{"formula": "VN2F4", "sg": "P2/m, No. 10", "xc": "r²SCAN+U+rVV10", "modulus of rigidity (G) [GPa]": 7.9, "elastic modulus [GPa]": 20.5, "Poisson's ratio σ": 0.29, "density [g cm⁻³]": 2.48, "inverse volume compressibility [GPa]": 10.8, "elastic anisotropy index Aᵁ": 15}
{"formula": "C10H6Cu2N4", "sg": "C2/c, No. 15", "xc": "r²SCAN+rVV10", "modulus of rigidity (G) [GPa]": 5.1, "elastic modulus [GPa]": 13.8, "Poisson's ratio σ": 0.35, "density [g cm⁻³]": 2.09, "inverse volume compressibility [GPa]": 13.1, "elastic anisotropy index Aᵁ": 4.3}
{"formula": "ZnCd2O3", "sg": "Imm2, No. 44", "xc": "r2SCAN", "modulus of rigidity (G) [GPa]": 21.9, "elastic modulus [GPa]": 61.8, "Poisson's ratio σ": 0.41, "density [g cm⁻³]": 6.40, "inverse volume compressibility [GPa]": 119, "elastic anisotropy index Aᵁ": 2.7}
{"formula": "TlGd", "sg": "P4/mmm, No. 123", "xc": "r2SCAN", "modulus of rigidity (G) [GPa]": 23.0, "elastic modulus [GPa]": 60.9, "Poisson's ratio σ": 0.32, "density [g cm⁻³]": 11, "inverse volume compressibility [GPa]": 56.9, "elastic anisotropy index Aᵁ": 2.4}
{"formula": "Pt5Sb", "sg": "Cmmm, No. 65", "xc": "r2SCAN", "modulus of rigidity (G) [GPa]": 33.8, "elastic modulus [GPa]": 96.5, "Poisson's ratio σ": 0.43, "density [g cm⁻³]": 18.8, "inverse volume compressibility [GPa]": 226, "elastic anisotropy index Aᵁ": 2.1}
{"formula": "ZnCuBa2", "sg": "P63/mmc, No. 194", "xc": "r²SCAN+rVV10", "modulus of rigidity (G) [GPa]": 4.6, "elastic modulus [GPa]": 12.4, "Poisson's ratio σ": 0.36, "density [g cm⁻³]": 4.62, "inverse volume compressibility [GPa]": 12.4, "elastic anisotropy index Aᵁ": 1.1}
{"formula": "Ba2SnGeN", "sg": "P21/m", "xc": "r²SCAN+rVV10", "modulus of rigidity (G) [GPa]": 24.7, "elastic modulus [GPa]": 62.2, "Poisson's ratio σ": 0.26, "density [g cm⁻³]": 5.54, "inverse volume compressibility [GPa]": 42.9, "elastic anisotropy index Aᵁ": 0.37}
{"formula": "Al16Fe7Zr6", "sg": "Fm-3m, No. 225", "xc": "r2SCAN", "modulus of rigidity (G) [GPa]": 81.5, "elastic modulus [GPa]": 200, "Poisson's ratio σ": 0.23, "density [g cm⁻³]": 5.07, "inverse volume compressibility [GPa]": 122, "elastic anisotropy index Aᵁ": 0.64}
{"formula": "Rh4AgZn5", "sg": "P4/mmm", "xc": "r2SCAN", "modulus of rigidity (G) [GPa]": 70.8, "elastic modulus [GPa]": 186, "Poisson's ratio σ": 0.31, "density [g cm⁻³]": 10.2, "inverse volume compressibility [GPa]": 168, "elastic anisotropy index Aᵁ": 0.78}
{"formula": "PdAuF6", "sg": "P-1", "xc": "r2SCAN", "modulus of rigidity (G) [GPa]": 13.1, "elastic modulus [GPa]": 35.1, "Poisson's ratio σ": 0.33, "density [g cm⁻³]": 6.34, "inverse volume compressibility [GPa]": 31.5, "elastic anisotropy index Aᵁ": 7.0}
{"formula": "TiN3Cl3", "sg": "P-1, No. 2", "xc": "r²SCAN+rVV10", "modulus of rigidity (G) [GPa]": 7.9, "elastic modulus [GPa]": 19.8, "Poisson's ratio σ": 0.25, "density [g cm⁻³]": 2.36, "inverse volume compressibility [GPa]": 11.9, "elastic anisotropy index Aᵁ": 2.5}
{"formula": "Cr4MnMgSe8", "sg": "F-43m, No. 216", "xc": "r2SCAN", "modulus of rigidity (G) [GPa]": 29.1, "elastic modulus [GPa]": 77.2, "Poisson's ratio σ": 0.32, "density [g cm⁻³]": 5.00, "inverse volume compressibility [GPa]": 73.1, "elastic anisotropy index Aᵁ": 0.48}
{"formula": "RhY4S3", "sg": "Cmmm, No. 65", "xc": "r2SCAN", "modulus of rigidity (G) [GPa]": 43.9, "elastic modulus [GPa]": 112, "Poisson's ratio σ": 0.28, "density [g cm⁻³]": 5.24, "inverse volume compressibility [GPa]": 83.7, "elastic anisotropy index Aᵁ": 0.57}
{"formula": "Ga6Mg2Ca", "sg": "Immm, No. 71", "xc": "r2SCAN", "modulus of rigidity (G) [GPa]": 37.4, "elastic modulus [GPa]": 92.2, "Poisson's ratio σ": 0.23, "density [g cm⁻³]": 4.66, "inverse volume compressibility [GPa]": 56.7, "elastic anisotropy index Aᵁ": 0.46}
{"formula": "Bi4Rh6Ca", "sg": "P-6m2, No. 187", "xc": "r2SCAN", "modulus of rigidity (G) [GPa]": 31.2, "elastic modulus [GPa]": 87.0, "Poisson's ratio σ": 0.39, "density [g cm⁻³]": 11.5, "inverse volume compressibility [GPa]": 134, "elastic anisotropy index Aᵁ": 0.03}
{"formula": "CrTlF4", "sg": "C2/c, No. 15", "xc": "r²SCAN+U", "modulus of rigidity (G) [GPa]": 22.3, "elastic modulus [GPa]": 57.5, "Poisson's ratio σ": 0.29, "density [g cm⁻³]": 6.30, "inverse volume compressibility [GPa]": 45.1, "elastic anisotropy index Aᵁ": 3.6}